First-principles data

| Crystal | System | Method | Remark | Result | measured |
|---|---|---|---|---|---|
| Ga in place of Ge at the interface of PdGe(001) on Ge(111) | 1.2×10¹⁴ per cm² | HSE06 hybrid DFT | an idealized interface; the same calculation in r2SCAN failed its lab check | n-type Schottky barrier height 0.44 eV; barrier height for hole injection from the contact 0.31 eV | - |
| TiOs on Ge(110) | - | r2SCAN with HSE06 band edges | this method failed its lab check | n-type barrier height 0.54 eV; p-type barrier height 0.11 eV | - |
| amorphous Hf0.9Ti0.1O2 on 4H-SiC | - | r2SCAN with hybrid band edges | a learned potential made the glass; this method failed a lab check: barrier for electrons | conduction band offset (barrier for electrons) 0.662 eV | - |
| Nb2AlC(0001) (P6_3/mmc) on Sr3P4(100) (Fdd2) | - | r2SCAN+rVV10 with HSE06 band edges | this method failed a lab check: a barrier's change between two metals on one substrate | n-type barrier height 0.51 eV; p-type barrier height 0.99 eV | - |
| film of CuPd(110) on Sn-ended CaSnO3(010) (orthorhombic perovskite structure) | - | r2SCAN+rVV10 with HSE06 band edges | - | n-type barrier height 1.60 eV | - |
| GaP(110) contacted by Ho | - | r2SCAN with HSE06 band edges | this method failed a lab check: a barrier's change between two contacts on one III–V crystal; this method failed a lab check: a barrier's change between two nitrides or other such compounds on Si or Ge; 4f levels left out | n-type barrier height 1.07 eV; p-type barrier height 1.16 eV | - |
| C49-TiSi2(021)/Si(110):In_Si, interface site | incorporated dose: 1.19x10^14 at/cm2 | HSE06 hybrid DFT | a lone dopant may differ; an idealized interface; the same calculation in r2SCAN failed its lab check | n-type Schottky barrier height 0.44 eV; barrier height for hole injection from the contact 0.71 eV | - |
| film of Ag(001) on ZnO(11−20) (wurtzite structure) | - | r2SCAN+rVV10 with HSE06 band edges | - | n-type barrier height 0.17 eV | Ag on ZnO: Schottky barrier for electrons 0.69 eV ((0001) face, solvent cleaned, air exposed, C-V) |
| GaN(0001) contacted by Pt2Si | - | r2SCAN with HSE06 band edges | this method failed its lab check | n-type barrier height 0.84 eV; p-type barrier height 2.32 eV | - |
| AlGaAs2(110) contacted by Hf3Si2 | - | r2SCAN with HSE06 band edges | this method failed a lab check: a barrier's change between two contacts on one III–V crystal; this method failed a lab check: a barrier's change between two nitrides or other such compounds on Si or Ge | n-type barrier height 0.84 eV; p-type barrier height 0.90 eV | - |
| substitutional Mo on the Ni site at the NiSi2(111)/Si(111) interface, type B orientation | incorporated dose: 1.95x10^14 at/cm2 | HSE06 hybrid DFT | another sort of site lies lower; a nearly equal site gives another shift; a lone dopant may differ; an idealized interface; the same calculation in r2SCAN failed its lab check | n-type Schottky barrier height 0.28 eV; barrier height for hole injection from the contact 0.87 eV | - |
| film of Ag(111) on LaAlO3(10−10) (rhombohedral perovskite structure) | - | r2SCAN+rVV10 with HSE06 band edges | - | n-type barrier height 1.84 eV | - |